RuCl2(CO)3* dissociation into RuCl2(CO)2* and CO* on Zn-precovered Ru(0001) (15.7 Zn/nm²), 1.02 nm² of surface per periodic cell by harmonic transition-state theory on r²SCAN+rVV10//rev-vdW-DF2 (remark: the same calculation in rev-vdW-DF2 missed its lab check on clean surfaces' barriers; may be too fast, as any rise to the separated fragments isn't counted) → log10 of the reaction probability per collision from the gas (300 °C) 0.0
the reaction (CH3)2NNH2* → N(CH3)2* + NH2* on Mo(110) precovered with 2.7 CH2CHCH2 per nm², 1.12 nm² cell by harmonic transition-state theory on r²SCAN+rVV10//rev-vdW-DF2 (remark: the same calculation in rev-vdW-DF2 missed its lab check on clean surfaces' barriers; the layer rearranges into a higher form than its reference, and a lower one may exist; any barrier to entering the layer is left out; may be too fast, as any rise to the separated fragments isn't counted) → log10 of the reaction probability per collision from the gas (300 °C, if the layer doesn't block it) 0.0